1. am-HfO₂ with a surface F concentration of 6.7 at./nm², surface Hf atom (bonded to 2 O and 5 F; 1.9 Å below the adsorbate-free surface's top heavy atom) beside intact adsorbed HfCl4, at a coverage of 0.84/nm²: r²SCAN+rVV10 (remark: one small patch, and a learned potential made the glass; the surface is metastable, as it has a lower form; a bond of the surface opens) minimum Hf–O bond length 1.95 Å, d_max(Hf–O) 2.53 Å, minimum Hf–F bond length 2.00 Å, d_max(Hf–F) 2.13 Å